Calculated properties

formula	space group	system	functional	remark	result
Pd2AgSb(110) surface	Fm-3m	11.4 Å film	r2SCAN+SOC	-	work function 4.62 eV
MgZrPdAg	F-43m	neutral magnesium antisite on the zirconium site (MgZr), 32-atom cell, from the pure elements	rev-vdW-DF2	doubtful: it includes the strain energy of another functional's geometry	defect formation energy -0.01 eV
SnGe3(11-20) surface	R3m	8.3 Å film, hydrogen-capped	LDA	-	surface energy referenced to the bulk and molecular H2 0.196 J/m²
B20 PtAl	-	aluminum-site germanium (GeAl), 1 in 16	OFR2	-	average DOS within approximately ±0.4 eV of the Fermi level 0.128 states/eV per atom
PuMn2Si2	I4/mmm	-	GGA-PBEsol	-	average DOS within approximately ±0.2 eV of the Fermi level 1.713 states/eV per atom; spin polarization near E_F 78.00 %; largest local spin magnetic moment μ_spin 4.591 μ_B
Ag3AsS4	Pmn21	-	r²SCAN	-	theoretical largest E_g near the Fermi energy 0.853 eV; theoretical gap between the highest occupied and lowest unoccupied levels 0.853 eV
Cs2InBiI6	R3	-	r2SCAN0	doubtful	theoretical VBM–CBM gap 1.91 eV
Ta2Mo5	R-3m	-	HSE	-	average DOS within approximately ±0.4 eV of the Fermi level 0.384 states/eV per atom
Ti4RuIr7Al4	I41/amd	far pair	SOGGA	doubtful: it includes the strain energy of another functional's geometry	binding energy E_b of the defect pair (negative for attraction) -0.002 eV
Ag4GeSb3Te8	R-3m	neutral germanium antisite on the tellurium site (GeTe) (next to 3 Ag and 3 Sb), 32-atom cell	r²SCAN	-	mean outward relaxation of the nearest neighbours around the defect -0.192 Å; greatest distance moved by any host atom 0.194 Å
CdGePAs	Cc	cadmium-site silver (AgCd), 12.5% Ag	HSE	-	theoretical largest E_g near the Fermi energy 0.904 eV; theoretical gap between the highest occupied and lowest unoccupied levels 0.000 eV
CsLaCdTe3	Cmcm	-	HSE	-	theoretical largest E_g near the Fermi energy 2.503 eV; theoretical gap between the highest occupied and lowest unoccupied levels 2.503 eV
YPd6Cu6	C2/m	neutral B interstitial, 26-atom cell	HSE	-	average DOS within approximately ±0.4 eV of the Fermi level 0.255 states/eV per atom
Y2SiS(001) surface	I41/amd	11.3 Å film	HSE	doubtful: it includes the strain energy of another functional's geometry	surface energy 0.75 J/m²
hexagonal ZnTiO3	-	titanium-site iridium (IrTi), 1 in 8	HSE	-	a-axis lattice constant 5.076 Å; unit-cell edge length c 13.96 Å; ⟨d⟩ from the doped site to its 6 NNs 2.006 Å; relative change in volume per atom 0.634 %
MoSi2C3	P63mc	neutral carbon monovacancy (VC) (next to 3 Mo and 1 Si), 48-atom cell	r²SCAN	-	mean outward relaxation of the nearest neighbours around the defect -0.153 Å; greatest distance moved by any host atom 0.203 Å